First-principles data

the second transition state in the aqueous cleavage of the Si-O bond of Si(OSiH3)3-OH (a cluster model of SiO2) by HF with H3O⁺, 3 further explicit waters, etchant at 1 mol/L, its parts already together, associative path; at this point: H transfer by B3LYP-D4/C-PCM -> Si–O_LG distance (LG: leaving group) 1.739 angstrom, imag. freq. (abs. value) 216 cm⁻¹
Sr2Pt2Cd (space group Immm), r2SCAN structure, axes a < b < c by HSE06 + Boltzmann transport with a constant mean free path (remark: the same calculation in r2SCAN missed its lab check; a component's sign depends on the scattering that is assumed) -> ordinary low-field Hall coefficient RH for B ∥ a at 295 K (negative for electrons) -0.210 ×10⁻¹⁰ m³/C, ordinary low-field Hall coefficient RH for B ∥ b at 295 K (negative for electrons) -1.33 ×10⁻¹⁰ m³/C, 295 K low-field ordinary Hall coefficient (B along c, electrons negative, holes positive) -0.742 ×10⁻¹⁰ m³/C, orientation-averaged normal Hall coefficient at 295 K (low field, negative for n-type conduction) -0.761 ×10⁻¹⁰ m³/C
the gas-phase dissociation BOI → BO + I by r²SCAN-D4//ωB97X-D3(BJ) (remark: not checked against measurements) -> bond dissociation energy at 0 K 3.54 eV
non-crystalline HfO2, reaction Hf-O + CH3OH → Hf-OCH3 + H-O of one molecule with one Hf-O bond, one typical site: 2.12 Å bond, attacked Hf with 6 O neighbors, leaving O with 4 Hf neighbors, angles to the bond 89°, 102° and 137° by PBE0-D3(BJ) on r²SCAN+rVV10 geometries (remark: the same calculation in r2SCAN+rVV10 missed its lab check on reaction energies; a learned potential made the glass; other bonds change too; the search is unsure in glasses with a metal; the molecule falls apart with no barrier) -> reaction energy ΔE referenced to the isolated molecule and the bare glass, negative if favorable 3.28 eV
alpha-quartz GeO2, B-for-Ge substitution (B_Ge), charge +1, spin 1, about C1 symmetry, nucleus: Ge with 4 O at 1.73 to 1.81 Å, 3.35 Å from the atom with the most spin by DFT-HSE06 (remark: a lower, rearranged state exists; the isotropic part lacks core polarization) -> isotropic hyperfine coupling A_iso of the ⁷³Ge nucleus 5.24 MHz, ⁷³Ge anisotropic hf coupling A_aniso (A∥ = A_iso + 2A_aniso) -0.06 MHz
aqueous-phase reaction of OH⁻ with the hydrogen-terminated Si10 cage that cleaves the SiF2-Si bond at an edge site representing the (100) surface, 3 added explicit waters, c(etchant) = 1 mol/L, along the associative path by LC-ωPBE-D3(BJ)/SMD//B3LYP-D4 (remark: this method missed its lab check) -> Gibbs energy change ΔG for forming the prereaction complex from the separated reactants at 25 °C 37.3 kJ mol⁻¹, Gibbs free energy at 25 °C of adduct intermediate Int1 referenced to the infinitely separated reactants -47.7 kJ mol⁻¹, ΔG of the second intermediate vs. separated reactants (bond broken, new group bound to the center, 25 °C) -15.2 kJ mol⁻¹, G(TS3, H transfer) − G(isolated reactants) at 25 °C -12.6 kJ mol⁻¹, product-complex free energy at 25 °C, referenced to the free reactants -133.4 kJ mol⁻¹
SiO2/Ge(001) stack, Ge atom (bonded to 4 Ge at 2.44 to 2.47 Å; 8.0 Å into the Ge from the interface) in a stack by r²SCAN ΔSCF on HSE06 geometries (remark: atoms' shifts narrowly missed their lab check; one small model of the interface) -> Ge 2p chemical shift from the average binding energy in the bulk-like region of the elemental Ge 0.00 eV
unsupported (001) slab of rutile TiO2 (space group P42/mnm) containing 10 cation layers, 2×2 cell of area 84 Å², 4 O on each side replaced one-for-one with NH by one-shot HSE06 on r²SCAN+rVV10 orbitals and geometries (remark: not checked against measurements; sensitive to the arrangement of H; one-shot gaps come out too wide in this compound; the k-mesh can miss a band edge) -> EA (average of both surfaces) 2.50 eV, calculated band-gap energy (counting any surface states) 3.6 eV
amorphous InGaZnO4 with 6.9 OH per nm², etch step *In + *OH + HF(g) + H2O(g) → *In-F + H2O(g) + H2O(g) (HF turning OH into H2O, with H2O as the proton's relay, with its F going to In), 1.16 nm² cell by r²SCAN+rVV10 (remark: one patch of a glass that a learned potential made; the surface is metastable, as it has a lower form) -> r(In–F) for the newly formed bond, product 2.02 angstrom
wurtzite GaN with Sc on 25% of the cation sites, (0001) film at -2% biaxial strain, one quasi-random Ga36Sc12N48 cell, uniform polarization reversal through the layered hexagonal structure by HSE06 on r²SCAN+rVV10 geometries -> calculated band-gap energy (at the transition state) 3.5 eV
wurtzite ZnO (space group P63mc), Mg on Zn's site next to a vacancy of Zn, charge 0, spin 1, about C1 symmetry, nucleus: Zn with 4 O at 1.94 to 2.00 Å, 3.97 Å from the atom with the most spin by r²SCAN on HSE06 geometries -> CQ(⁶⁷Zn) 13.1 MHz, net spin within the atom's Voronoi cell 0.013 electrons
4H-SiC (space group No. 186), Y-for-Si substitution (Y_Si), most favourable atomic arrangement for each defect charge by DFT-HSE06 (remark: not checked against measurements) -> lowest principal elastic dipole moment at charge 0 (positive sign: defect expands the lattice) 15.2 eV, middle principal value of the elastic dipole tensor Pij at q = 0 (positive = expands the crystal) 21.6 eV, P1 in the 0 charge state (elastic dipole principal values ordered P1 ≥ P2 ≥ P3, positive for dilatation of the crystal) 23.6 eV
reaction Ni(Me-amd)2* → Ni(CH3NC(CH3)NCH2)(Me-amd)* + H* on Ni-terminated δ-Ni2Si(100) (axes b < a < c), Me-amd: N,N'-dimethylacetamidinate by harmonic transition-state theory on r²SCAN+rVV10//rev-vdW-DF2 (remark: the same calculation in rev-vdW-DF2 missed its lab check on barriers) -> log10 of the forward rate constant in s⁻¹ at 200 °C 5.9, log10 of the forward rate constant in s⁻¹ at 300 °C 7.1, log10 of the forward rate constant in s⁻¹ at 400 °C 8.0, log10 of the reverse rate coefficient in s⁻¹ per surface site at 300 °C, for unit coverages of the reacting species 5.9, log10 of the reaction probability per gas-surface collision at 300 °C 0.0
amorphous In-Ga-Zn-O (In:Ga:Zn = 1:2:1), Ga atom (neighbours O at 1.85, 1.85 and 1.86 Å; nearest metal Zn at 3.06 Å; 1.83 Å from the defect) with the most spin in its sphere at an O vacancy (charge +1; the missing O was bonded to 1 In, 2 Ga and 1 Zn; nearest metals Ga at 1.8 Å, In at 2.4 Å, Ga at 2.4 Å, Zn at 2.4 Å and Ga at 3.5 Å) by HSE06 on r²SCAN geometries (remark: not checked against measurements; a learned potential made the glass; this method's Ga and In couplings were 30 to 70% too small in two measured radicals; the isotropic part lacks core polarization; this form is never the stable one in HSE06) -> a_iso for ⁶⁹Ga 2085 MHz, ⁶⁹Ga hyperfine tensor principal component with the smallest absolute value 2012 MHz, ⁶⁹Ga hyperfine principal value (intermediate in magnitude) 2012 MHz, largest-magnitude principal value of the ⁶⁹Ga hyperfine tensor 2232 MHz
amorphous ternary oxide containing indium and gallium in a mole ratio of 2 to 1, O atom (bonded to 2 In and 1 Ga; 1.87 Å from the defect) at interstitial H (charge +1; as a hydroxyl; nearest metals In at 2.5 Å, In at 2.6 Å, Ga at 2.6 Å, In at 2.6 Å and In at 2.7 Å) by DFT-r2SCAN (remark: not checked against measurements; a learned potential made the glass; without the cell's charged background, about 0.2 eV higher per unit of positive charge; with the core hole its sign may differ) -> O 1s binding energy shift without final-state effects, relative to the O average in the defect-free film -0.17 eV, defect-induced initial-state shift in the O 1s binding energy of the same atom 0.26 eV
bare Ir(111), surface Ir atom (bonded to 9 Ir, and to N of the adsorbate; 0.2 Å above the adsorbate-free surface's top heavy atom) beside intact adsorbed N2, coverage 0.98 per nm² by r²SCAN on r²SCAN+rVV10 geometries -> ground-state q_Bader(Ir) 0.16 e, atoms-in-molecules (AIM) charge on Ir with the core vacancy present and its charge counted 0.01 e
Al (space group Fm-3m), Nb migration by the vacancy mechanism, path: the lowest for long-range travel, on Al's site, paired with a vacancy of Al by DFT-PBEsol (remark: this method missed its lab check) -> migration volume ΔVm = ∂Em/∂P 0.6 Å^3, lowest slope of migration energy vs. tensile biaxial strain in the (111) plane among hop orientations -17 meV/%, maximum ∂Em/∂ε_biax over orientations, (111) plane, tensile strain positive 10 meV/%, lower limit over orientations of the slope of hopping barrier versus tensile strain, uniaxial loading along [100] -87 meV/%, max. dE_m/dε over orientations (uniaxial stress ∥ [100], tensile ε > 0) 42 meV/%
gaseous MnO2Cl⁻, quartet, anion of: chlorodioxomanganese by ωB97X-D3(BJ) (remark: a ground state's spin is unsure) -> harmonic vibrational wavenumber (mode 1 of 6, in increasing order) 166 cm⁻¹, harmonic vibrational wavenumber (mode 2 of 6, in increasing order) 173 cm⁻¹, harmonic vibrational wavenumber (mode 3 of 6, in increasing order) 279 cm⁻¹, harmonic vibrational wavenumber (mode 4 of 6, in increasing order) 401 cm⁻¹, harmonic vibrational wavenumber (mode 5 of 6, in increasing order) 965 cm⁻¹, harmonic vibrational wavenumber (mode 6 of 6, in increasing order) 980 cm⁻¹
W(CH3)Br(a) → WBr(a) + CH3(a) on the tungsten (110) surface by harmonic transition-state theory on r²SCAN+rVV10//rev-vdW-DF2 (remark: the same calculation in rev-vdW-DF2 missed its lab check on barriers) -> log10 of the forward rate constant in s⁻¹ at 200 °C 2.6, log10 of the forward rate constant in s⁻¹ at 300 °C 4.4, log10 of the forward rate constant in s⁻¹ at 400 °C 5.7, log10 of the reverse rate coefficient in s⁻¹ per surface site at 300 °C, for unit coverages of the reacting species 4.9
peroxide-type STH defect (q = +2) in a-InGaZnO (In/Ga/Zn = 4/2/3), on atoms within a few angstroms of one oxygen site at the valence band top, originally bonded to gallium at 1.83 Å and zinc at 1.89 and 1.92 Å by DFT-r2SCAN (remark: a learned potential made the glass; not checked against measurements, and a related check on crystals missed; a single hole may be bound too weakly; one site in one model; the holes would rather be in the valence band) -> effective correlation energy U 0.20 eV
reaction RuF(CO)4(g) + e⁻ → Ru(CO)4⁻(g) + F(g) by PBE0-D3(BJ)//ωB97X-D3(BJ) (remark: not checked against measurements) -> 0 K thermochemical limit for the reaction 1.46 eV
free-standing ZrO2 slab (parent phase: monoclinic P21/c, orientation: (-111), cation layers: 8), exchange of one O for 2 F on both faces, 4 per face per 44 Å² cell by r²SCAN+rVV10 (remark: the same calculation in HSE06 missed its lab check; the k-mesh can miss a band edge) -> ionization energy (IE) from the bulk VBM to the mean vacuum level of the two faces 9.53 eV
O vacancy near the interface of orthorhombic Hf0.5Zr0.5O2(100) on amorphous SiO2, 5.9 Å into the orthorhombic Hf0.5Zr0.5O2 from interface 1, total charge +1, reaction: H in the O vacancy → the vacancy + H on a nearby anion by DFT-r2SCAN (remark: one path at one site in one model; only H's modes are counted, with one too many at the saddle; not checked against measurements) -> zero-point energy contribution to the forward reaction barrier for hydrogen (¹H) 0.020 eV, change in forward barrier height due to zero-point energy, deuterated 0.014 eV, ΔE_ZPE,rev (H) -0.087 eV, zero-point vibrational energy correction to the reverse activation barrier, deuterium isotope -0.061 eV, ZPE(final state) − ZPE(initial state), H isotope 0.107 eV, zero-point vibrational energy (ZPVE) correction to the energy of reaction, deuterium case 0.076 eV
first intermediate in the aqueous cleavage of the Sn-O bond of Sn(OH)3-OSn(OH)3 (a cluster model of SnO2) by HF2⁻ with NH4⁺, 3 further explicit waters, etchant at 1 mol/L, its parts already together, a path on which the metal first binds the new group; at this point: with the bond whole and a new group other than water on the metal by B3LYP-D4/C-PCM -> Sn–O_LG distance (LG: leaving group) 2.105 angstrom, internuclear separation R(Sn–F) of the new bond 2.008 angstrom, angle between the newly bound group and the leaving group at the reaction center 88 degrees
gaseous PCl(OtBu), name: (tert-butoxo)chlorophosphorus by ωB97M-V//ωB97X-D3(BJ) (remark: not checked against measurements) -> adiabatic ionization potential 6.98 eV
bare Cu(111) slab, surface Cu atom (bonded to H and 9 Cu, and to Si of the adsorbate; 0.1 Å above the adsorbate-free surface's top heavy atom; one of 2 alike) beside intact adsorbed SiH3Cl, at a coverage of 1.14/nm² by r²SCAN on r²SCAN+rVV10 geometries (remark: at best metastable, as a reacted form is lower) -> ground-state q_Bader(Cu) -0.03 e, atoms-in-molecules (AIM) charge on Cu with the core vacancy present and its charge counted 0.49 e
gaseous In(SiCl3)Cl2 by PBE0-D3(BJ) -> molecular dipole moment 2.11 D, energy of the highest occupied molecular orbital -8.48 eV, calculated HOMO–LUMO gap 5.93 eV, vibrational zero-point energy 21.7 kJ mol⁻¹, entropy at 298 K and standard pressure 465 J/(mol K), strongest IR band position (harmonic) 594 cm⁻¹
antipolar orthorhombic Pbca HfO2 with cation fractions of 6.25% calcium and 6.25% molybdenum, 0 GPa, Hf28Ca2Mo2O64 quasirandom supercell, single configuration by r²SCAN+rVV10 -> volume per cation 33.00 Å^3
CH3C* → CH3* + C* on Mo(321) by RPBE//rev-vdW-DF2 -> activation barrier relative to the adsorbed reactant 1.03 eV
native oxide of tungsten, modeled as amorphous WO3 with 4.1 OH per nm², reaction O-H* + RuO4 → O* and (RuO4·H)*, A = 1.46 nm² per cell by HSE06-D3(BJ)//r²SCAN+rVV10 (remark: not checked against measurements; one patch of a glass that a learned potential made) -> ΔE_rxn (separated reactants → adsorbed products) 0.52 eV
zinc-blende GaSb (space group F-43m), Si on Ga's site, charge +1 by DFT-r2SCAN -> Si off-centering distance d_off 0.00 angstrom
gaseous BCl(NH3), name: amminechloroboron by ωB97M-V//ωB97X-D3(BJ) -> ΔE_relax (cation, neutral geometry → cation geometry) -0.70 eV